Computed values

Within WC, NiPdPt2Co2 (space group #12) ((001) plane strained biaxially by -1%) is found to have a magnetic moment of 0.9 μB/atom.
Ni2PrSi2 (space group #139) was studied in PET-OMat-S (machine-learned potential), where its lowest optical phonon at the zone centre (negative if imaginary) equals 117.0 cm⁻¹.
Within PET-OMat-S (machine-learned potential), NbTaC (space group #164) is found to have a bulk modulus of 220 GPa.
Within PBEsol, a free-standing 2D crystal of Ga3Se2S (remark: doubtful) is found to have an ionization potential of 5.6 eV.